Calculated properties

| crystal | symmetry | case | functional | DOS within ~0.2 eV of E_F [states/eV per atom] |
|---|---|---|---|---|
| Hf₂TiN₃ (hafnium titanium nitride) | I4/mmm, tetragonal | (110) surface plane, film thickness 8.9 Å | GGA-PBE | 0.440 |
| TaNb₂C₃ (tantalum niobium carbide) | P3̄m1, trigonal | - | LDA | 0.343 |